1. Mg₄Ga in No. 74: DFT (r2SCAN) D(EF) 0.34 per eV per atom
2. KBiSnI6 in P312: r2SCAN with spin–orbit coupling r²SCAN energy gap with spin-orbit interaction 1.32 eV
3. Pd₃Au₂Bi in No. 164: DFT (r2SCAN) CIE L* 79, CIELAB red-green coordinate a* -3, b* (CIELAB color) 1, CIELAB chroma C* 3
4. CoNi in No. 5: DFT (r2SCAN) elastic modulus c11 364 GPa, elastic modulus c12 187 GPa, elastic modulus c13 131 GPa, elastic modulus c22 358 GPa, elastic modulus c23 120 GPa, elastic modulus c33 407 GPa
5. SrAgZn₃ in No. 63: DFT (r2SCAN) strontium 4d density of states at the Fermi energy per eV per strontium atom 1.01, silver 4d density of states at the Fermi energy per eV per silver atom 0.043, zinc 3d density of states at the Fermi energy per eV per zinc atom 0.006
6. MnPd₂O₆ in No. 162: r2SCAN+rVV10 formation energy from the elements -0.96 eV/atom
7. KMo₂O₂Cl₇ in No. 15: hybrid DFT (HSE06) calculated energy band gap 2.63 eV
8. PbMnCl₆ in No. 15: hybrid DFT (HSE06) calculated smallest direct gap 2.01 eV, calculated SOC-corrected band gap 1.94 eV
9. La5Ni2Ag in I4/mcm: DFT (r2SCAN) density ρ 6.94 g/cm^3
10. Pb₂GeF₈ in No. 12: r2SCAN shifted to the HSE06 gap with spin–orbit coupling RI at 589 nm (along b) 1.66, 589 nm index of refraction with vibration direction approximately normal to (100) 1.69, RI at 589 nm (7° from the c axis) 1.69
11. KVOF₃ in No. 62: r2SCAN+U E_hull 0.0 meV atom⁻¹, density ρ 3.05 g/cm^3
12. PdPtCuSn in No. 216: DFT (r2SCAN) absorption cross section per unit volume of a small sphere in water from 400 to 700 nm 32 μm²/μm³, absorption cross section per unit volume of a small sphere in water from 700 to 1350 nm 4.5 μm²/μm³
13. Zn₂CoWO₆ in No. 146: r2SCAN+U mean Bader basin volume V_Bader of Zn 9.4 Å³, mean Bader basin volume V_Bader of Co 9.1 Å³, mean Bader basin volume V_Bader of W 8.6 Å³, mean Bader basin volume V_Bader of O 11.8 Å³
14. NaLi₃FeH₆ in No. 166: hybrid DFT (HSE06) calculated smallest direct gap 3.94 eV, calculated SOC-corrected band gap 3.69 eV
15. FeSbSe in No. 14: DFT (r2SCAN) electric field gradient (EFG) Vzz at selenium nuclei -9.17 ×10²¹ V/m², EFG asymmetry parameter η at the Se site 0.26
16. Ho4NiB14 in P4/mnc: DFT (r2SCAN) K0 193 GPa
17. Zr₆NiAl₂ in No. 189: DFT (r2SCAN) Zr 4d orbital occupancy per atom 3.1, band center ε_4d − EF of occupied Zr states -1.46 eV, Ni 3d orbital occupancy per atom 8.7, band center ε_3d − EF of occupied Ni states -2.65 eV, Al 3p orbital occupancy per atom 2.4, band center ε_3p − EF of occupied Al states -1.93 eV
18. PbInBr₃ in No. 11: r2SCAN+rVV10 me* 0.63 m_e
19. UPt2 in Cmcm: DFT (r2SCAN) Pt–Pt nearest-neighbor distance 2.85 angstrom, nearest-neighbour U–Pt distance 2.85 angstrom
20. Ca2Ir3Al in R-3m: DFT (r2SCAN) mean Bader basin volume V_Bader of Ca 12.3 Å³, mean Bader basin volume V_Bader of Ir 25.1 Å³, mean Bader basin volume V_Bader of Al 6.9 Å³
21. Ca₃YAl₈ in No. 160: DFT (r2SCAN) real part of the relative permittivity at 633 nm -0.41, imaginary part of the dielectric constant at a wavelength of 633 nm 20
22. Pd5AuIn2 in Pbam: DFT (r2SCAN) reflectance at a wavelength of 450 nm 58 %, reflectance at a wavelength of 550 nm 66 %, reflectance at a wavelength of 633 nm 68 %, reflectance at a wavelength of 650 nm 68 %
23. Ag₃Au₄Ga₂ in No. 12: DFT (r2SCAN) D(EF) 0.26 per eV per atom
24. CePd₂Si in No. 62: DFT (r2SCAN) V/N 18.7 Å3/atom
25. Zn5Al in C2/m: DFT (r2SCAN) ε″ (interband, 3 eV) 13, ε″ (interband, 5 eV) 1.6
26. NiPdCu₆ in No. 123: DFT (r2SCAN) Cu–Cu nearest-neighbor distance 2.50 angstrom, nearest-neighbour Ni–Cu distance 2.50 angstrom, nearest-neighbour Pd–Cu distance 2.56 angstrom
27. Ta₃W₂Mo in No. 65: DFT (r2SCAN) nearest-neighbour Ta–Mo distance 2.78 angstrom, nearest-neighbour Ta–W distance 2.79 angstrom
28. CaYS₂ in No. 123: DFT (r2SCAN) calcium 3d density of states at the Fermi energy per eV per calcium atom 0.23, yttrium 4d density of states at the Fermi energy per eV per yttrium atom 0.72, sulfur 3p density of states at the Fermi energy per eV per sulfur atom 0.049
29. NdAgAs₂ in No. 129: DFT (r2SCAN) unscreened Drude plasma frequency ħω_p 4.97 eV, lowest unscreened intraband plasma energy over electric-field directions 0.98 eV, first (lowest) plasmon energy 14.88 eV, fraction of incident sunlight absorbed by an opaque specimen 48 %, fraction of daylight transmitted by a 10-nm-thick film 36 %, energy width ΔE of the hyperbolic window 1.01 eV
30. YPd₁₄In in No. 123: DFT (r2SCAN) formation energy from the elements -0.33 eV/atom
31. CsTlMnCl4 in P21/m: r2SCAN+U+rVV10 nearest-neighbour Mn–Cl distance 2.33 angstrom, nearest-neighbour Tl–Cl distance 3.14 angstrom, nearest-neighbour Cs–Cl distance 3.37 angstrom
32. La₃RhIrPtSn₃ in No. 174, Ir-193 Mossbauer data: DFT (r2SCAN) Ir IS vs. Ir metal 1.08 mm/s